DFT results

Formula	Space group	Method	Interband ε2 (3 eV)	Interband ε2 (5 eV)
tetragonal Cr2CeSi2C	P4/mmm, tetragonal	r2SCAN meta-GGA	14	12